First-principles data

At the r²SCAN shifted to the HSE06 gap + SOC level, Li3Mg5PbSb3 (R3m) shows a refractive index at long wavelengths of 3.21, an electronic permittivity of 10.3, a refractive index at 589 nm of 3.94, a birefringence at long wavelengths of 0.105, a birefringence at 589 nm of 0.096 and an onset of direct absorption at 1 per μm of 1.16 eV.
At the r²SCAN shifted to the HSE06 gap level, CaCuF₄ (No. 36) shows a refractive index at long wavelengths of 1.51, an electronic permittivity of 2.29, a refractive index at 589 nm of 1.53, a birefringence at long wavelengths of 0.097, a birefringence at 589 nm of 0.106 and a Abbe number of 41.
At the r²SCAN+rVV10 shifted to the HSE06 gap level, RaHCl (No. 129) shows a refractive index at long wavelengths of 1.84, an electronic permittivity of 3.38, a refractive index at 589 nm of 1.87, a birefringence at long wavelengths of 0.006, a birefringence at 589 nm of 0.005 and a Abbe number of 35.
According to r²SCAN shifted to the HSE06 gap, Pm₄SmN₅ (No. 79) has a refractive index at long wavelengths of 3.48, an electronic permittivity of 12.1, a refractive index at 589 nm of 2.78, a birefringence at long wavelengths of 0.271, a birefringence at 589 nm of 0.081 and an onset of direct absorption at 1 per μm of 0.81 eV.
According to r²SCAN+U shifted to the HSE06 gap, Sr2MnSnO6 (Fm-3m) has a refractive index at long wavelengths of 2.19, an electronic permittivity of 4.78, a refractive index at 589 nm of 2.30, an onset of direct absorption at 1 per μm of 3.15 eV, a theoretical onset above band gap of 1.08 eV and an onset of direct absorption at 10 per μm of 3.62 eV.
According to r²SCAN shifted to the HSE06 gap + SOC, Ag₃At₂Cl (No. 44) has a refractive index at long wavelengths of 2.57, an electronic permittivity of 6.61, a refractive index at 589 nm of 2.76, a birefringence at long wavelengths of 0.123, a birefringence at 589 nm of 0.259 and an onset of direct absorption at 1 per μm of 1.36 eV.
In the lab, Se (amorphous) shows a refractive index of 2.45 (at 2000 nm) and an electronic permittivity of 6.6 (298 K). In the lab, Se (trigonal, P3121) shows a size of the birefringence of 1.04. According to r²SCAN+rVV10 shifted to the HSE06 gap, Se (No. 9) has a refractive index at long wavelengths of 3.23, an electronic permittivity of 10.4, a refractive index at 589 nm of 4.20, a birefringence at long wavelengths of 1.012, a birefringence at 589 nm of 1.413 and an onset of direct absorption at 1 per μm of 1.44 eV.
According to r²SCAN shifted to the HSE06 gap, pyrite-type OsS₂ (No. 205) has a refractive index at long wavelengths of 3.59, an electronic permittivity of 12.9, a refractive index at 589 nm of 3.96, an onset of direct absorption at 1 per μm of 1.61 eV, a theoretical onset above band gap of 0.84 eV and an onset of direct absorption at 10 per μm of 2.83 eV.